Calculated properties

Task: estimate the DFT (r2SCAN) result for the (100) surface of SrRhNiGa2 [I-4m2] (6.2 Å film).
Answer: ⟨dNN⟩ 2.544 Å, slab thickness d between the centres of the outermost atoms 4.386 Å and shortest interatomic distance 2.324 Å